We ran BEEF-vdW on rescaled rev-vdW-DF2 geometries on subsurface interstitial N under the Al-terminated NiAl(100) surface (the most weakly bound atom of an adsorbed layer of 10.6 N atoms/nm² (7 per cell), with the others left on the surface, most stable site 2.15 to 4.3 Å deep) (remark: the same calculation in rev-vdW-DF2 missed its lab check on pure metals) and found that its energy relative to the N adatom is 3.22 eV.
We ran rev-vdW-DF2 on subsurface interstitial N under the Si-terminated TaSi2(10-12) surface (the most weakly bound atom of an adsorbed layer of 4.9 N atoms/nm² (5 per cell), with the others left on the surface, most stable site up to 2.15 Å deep) (remark: this method missed its lab check on pure metals) and found that its energy relative to the N adatom is 0.48 eV.